DFT results

Al3Co4Si (space group R3) by DFT-HSE06 (remark: doubtful: it includes the strain energy of another functional's geometry) -> mixing energy relative to CoSi and CoAl in the P213 structure -7.756 meV/atom